HSE06 hybrid DFT predicts that a neutral As interstitial in In2Ga4As5Sb (C2) (24-atom cell, from the pure elements) (remark: doubtful: it includes the strain energy of another functional's geometry) has a defect formation energy of 3.03 eV.